DFT results

crystal; case; theory; remark; result
α-cristobalite SiO₂(101) surface with a single-silanol density of 4.9 nm⁻²; "reaction O-SiMe3* + OH → O-SiMe2(OH)* + Me (ligand's substitution by a radical; following O-H* + SiMe3(NMe2) → O-SiMe3* + HNMe2; the grafted Si is bonded to one O of the surface), 1.63 nm² cell"; r2SCAN+rVV10; other bonds change too; zero-point contribution to the activation energy from an intermediate 0.01 eV
H-Si(100) surface (2×1, 1 H on each dimer atom); etch step (*Si)2(*SiH)SiH → the surface without it + SiH2(g) (SiH2 leaving, with its neighbour's H), 1.18 nm² cell; r2SCAN+rVV10; the saddle covers only part of the step; ΔZPE for the barrier (transition state minus initial state) -0.10 eV
bare α-Al2O3(0001); reaction SiCl4 → SiCl3* + Cl* (dissociative adsorption), 1.37 nm² cell; r2SCAN+rVV10; -; "ΔE_ZPE for the forward barrier from the adsorbed state -0.02 eV; zero-point energy correction to the transition-state energy relative to the separated reactants -0.01 eV; zero-point energy correction to the adsorption energy before reaction 0.02 eV; zero-point correction to the overall reaction energy from separated reactants to product 0.01 eV"
clean (1̄11) face of m-HfO₂; reaction SiMe3(NHSiMe3) → SiMe3* + NHSiMe3* (dissociative adsorption), 1.31 nm² cell; r2SCAN+rVV10; -; "ΔE_ZPE for the forward barrier from the adsorbed state -0.02 eV; zero-point energy correction to the transition-state energy relative to the separated reactants 0.01 eV; zero-point energy correction to the adsorption energy before reaction 0.03 eV; zero-point correction to the overall reaction energy from separated reactants to product 0.03 eV"